Q: What does LAK give for bcc Mo?
A: The density of states within about 0.4 eV of the Fermi level is 0.570 states/eV per atom.

Task: estimate the PBEsol result for InGaSb2 (C222).
Answer: density of states within about 0.4 eV of the Fermi level 0.407 states/eV per atom